Calculated properties

gaseous Ru(Me-amd)(CO)2, name: dicarbonyl(N,N'-dimethylacetamidinato)ruthenium
functional: binary-encounter-Bethe (BEB) theory on G0W0 levels//ωB97X-D3(BJ)
remark: not checked against measurements
maximum of the total ionization cross section σ_ion(E) for electron collisions: 28.5 Å²
electron energy at the ionization cross section maximum: 78 eV

SiH3N(C(CH3)(NCH(CH3)2))(CH(CH3)2)* → iPr-amd* + SiH3* on the Ni/Si-terminated NiSi(111) surface, iPr-amd: N,N'-diisopropylacetamidinate
functional: harmonic transition-state theory on optB88-vdW//rev-vdW-DF2
remark: the same calculation in rev-vdW-DF2 missed its lab check on barriers; a lower, chelated state may have been missed
log10 k_fwd (s⁻¹) at 200 °C: 4.7
log10 k_fwd (s⁻¹) at 300 °C: 6.1
log10 k_fwd (s⁻¹) at 400 °C: 7.0

4H-SiC [P63mc], Cl on C's site next to Ti on Si's site, 4H polytype, charge +1, spin 1, on the quasi-cubic site of C and the quasi-cubic site of Si, about Cs symmetry, nucleus: Si with 4 C at 1.87 to 1.90 Å, 4.8 Å from the atom with the most spin, mean of 2 alike
functional: DD-PBE0 on HSE06 geometries
remark: the ground state is unsure; the isotropic part lacks core polarization
²⁹Si isotropic hyperfine coupling constant: -15.4 MHz
axial component b of the ²⁹Si hyperfine tensor (A∥ = a + 2b): -0.77 MHz

gas-phase dissociative ionization e⁻ + Mg(NHMe)(NEtMe) → Mg(NHMe)⁺ + NEtMe + 2 e⁻
functional: CCSD(T)//ωB97X-D3(BJ)
remark: not checked against measurements
thermochemical onset at 0 K: 10.05 eV

otherwise clean Si0.5Ge0.5(001)-2×1, strained to the lattice of Si (−2.0%), reaction SiH2* → SiH* + H* (decomposition of an adsorbed fragment; the group's H moves to a surface Si atom that is two bonds from its site) bridging the two atoms of one dimer (Si and Si), 2.36 nm² cell
functional: RPBE//r²SCAN+rVV10
remark: not checked against measurements; one random arrangement of the alloy; the path was followed in a higher electronic state
reaction energy ΔE: 0.21 eV

a 4-atom Ti cluster on monolayer MoSe2, lowest flat-lying form
functional: r²SCAN+rVV10
minimum Ti–Ti distance within the cluster: 2.69 angstrom
nearest-neighbour distance to surface Se: 2.38 angstrom
qB(cluster): 3.21 e
net Hirshfeld spin moment of the cluster: 2.8 μ_B
binding energy of the cluster to the surface, relative to the free cluster in the same frozen geometry (positive if bound): 6.62 eV

the aqueous cleavage of the Cd-Te bond of Cd(OH)(H2O)2-TeH (a cluster model of CdTe) by HCl, 3 further explicit waters, etchant at 1 mol/L, its parts already together, a path on which the metal first binds the new group
functional: B3LYP-D4/C-PCM
remark: this method missed its lab check; the metal has fewer neighbors than in many solids, so may react far more easily than its film; the metal may hold too few waters; ωB97M-V's barriers on metals are below measured ones
Gibbs energy change at 25 °C on going from the structure at the foot of the ωB97M-V barrier to the one at its top: 69.8 kJ mol⁻¹

In3AlAs4 [P-43m], interstitial Ar, an ordered alloy, in the growth that favours it most, with chemical potentials relative to the elements of 0 eV for Ar
functional: r²SCAN+rVV10 with HSE06 band edges
remark: a lower state may be missing; not checked against measurements
ΔEf(q = +2) with the Fermi energy at the VBM: 2.90 eV
ΔEf(q = +1) with the Fermi energy at the VBM: 3.50 eV
ΔEf(q = 0) with the Fermi energy at the VBM: 3.28 eV
energy of defect formation with the Fermi level at the gap centre: 3.28 eV

low-density a-InGaZnO4 (ρ = 5.53 g/cm³), H atom (neighbours Ga at 1.73 Å (which has 2 O), Zn at 1.78 Å (4 O), Zn at 2.24 Å (4 O); nearest O at 2.66 and 2.67 Å) at an O vacancy holding one H (charge 0; as H on metal; the missing O was bonded to 1 Ga and 2 Zn; nearest metals Zn at 1.6 Å, Zn at 1.8 Å, Ga at 2.2 Å, Zn at 3.3 Å and Ga at 3.3 Å)
functional: LAK on r²SCAN geometries
remark: not checked against measurements; a learned potential made the glass; this form is never the stable one in HSE06
Fermi contact term of the ¹H hyperfine interaction: 96 MHz
principal ¹H hyperfine coupling constant of least magnitude: 91.0 MHz
¹H HFCC (intermediate-magnitude principal component): 92.0 MHz
principal ¹H hyperfine coupling constant of greatest magnitude: 105 MHz

substitutional S on the Co site at the coincidence-site interface of Si-terminated CoSi2(111) and elemental Ru(0001), substituting for Co 1.4 Å from the interface plane, one solute atom per 0.86 nm², matched at 7:13 surface cells, rotated by 5.2°, Ru strained by 2% and 2%
functional: r²SCAN
remark: not checked against measurements; an idealized interface, with no sites tried inside the Ru
E_seg relative to a substitutional site in bulk CoSi2 (negative if bound): 0.57 eV

SiO2/GaN structure with polar interfaces, Si atom (bonded to 3 O at 1.62 to 1.65 Å and 1 Si at 2.36 Å; 1.2 Å from the defect's centre; 5.0 Å into the amorphous SiO2 from the interface at the N face (000-1) of GaN) at an O vacancy (charge 0; 4.1 Å into the amorphous SiO2 from the interface at the N face (000-1) of GaN) in a stack
functional: HSE06 ΔSCF
remark: atoms' shifts narrowly missed their lab check; one small model of the interface; the frozen core made Si's shifts 12% too large in test molecules
defect-induced shift in the Si 2p binding energy of the same atom: -0.74 eV

α-Al2O3, substitutional Au on the Al site, charge +1, spin 1/2, about C1 symmetry
functional: r²SCAN on HSE06 geometries
total spin population on the Al atoms: 0.00 electrons
total spin population on the Au atoms: 0.40 electrons
total spin population on the O atoms: 0.60 electrons